hybrid DFT (HSE06) predicts that CaY$_2$Cu$_6$ intermetallic [P6/mmm] has a theoretical electronic band gap of 0.00 eV. PET-OMAD-S (machine-learned potential) predicts that WRh$_2$Cu intermetallic [I4/mmm] has a volume of 13.4 Å³ per atom. r²SCAN+SOC predicts that germanium on the silicon site (site 1 of 2) in Nb$_2$IrPdSi$_2$ (niobium iridium palladium silicide) [Pmc2$_1$] (1 of 8 replaced) has a density of states within about 0.4 eV of the Fermi energy of 0.474 states/eV per atom. HISS predicts that a neutral lanthanum-on-potassium antisite defect in KLaFe$_2$O$_6$ (potassium lanthanum iron oxide) [P4/mmm] (periodic cell with 40 atoms) (remark: doubtful) has a net spin magnetic moment per cell of 34 μ_B. r²SCAN+rVV10 predicts that a (010) slab of Ni$_3$CuSn$_3$ intermetallic [Cm] (d$_{slab}$ = 6.1 Å) has a density of states within about 0.2 eV of the Fermi energy of 0.600 states/eV per atom. DFT-PBEsol predicts that BaAg$_2$GeSe$_3$S [Cm] (remark: doubtful: the cell and its end members may not have kept one structure) has a ΔE$_{mix}$ vs. I$\bar{4}$2m BaAg$_2$GeS$_4$ and I$\bar{4}$2m BaAg$_2$GeSe$_4$ of 4.120 meV atom⁻¹. PET-MAD-S 1.6 (machine-learned potential) gives Li$_3$MgRh$_4$Zn$_4$ intermetallic [Cm] a bulk modulus B$_0$ of 106 GPa. hybrid DFT (HSE06) gives a (100) slab of Sc$_4$SbTe$_3$ [I4/mmm] (d$_{slab}$ = 14.5 Å) a theoretical electronic band gap of 0.00 eV.